## amorphous InGaZnO4 with a low mass density of 5.24 g cm⁻³, O atom (neighbours Ga at 1.83 Å (which has 4 O), In at 2.09 Å (5 O), In at 2.19 Å (5 O)), defect-free, melt-quenched sample 4
r2SCAN meta-GGA results
remark: not checked against measurements; a learned potential made the glass
initial-state O 1s core-level shift (CLS) from the mean O binding energy in the defect-free film: 0.01 eV

## α-quartz silica, substitutional phosphorus impurity at the oxygen site (P_O)
G0W0@r²SCAN + r²SCAN relaxation energies results
remark: the host's gap may be too narrow; not converged with the cell's size; not checked against measurements
ε(0/−) − Ev: 6.13 eV